Computed values

carbon(111) (diamond type)–tantalum(110) interface by r2SCAN+rVV10 => equilibrium interfacial distance d_0 1.98 Å
scheelite-type barium tungstate (101)–nickel(001) interface by r2SCAN+rVV10 => equilibrium interfacial distance d_0 2.09 Å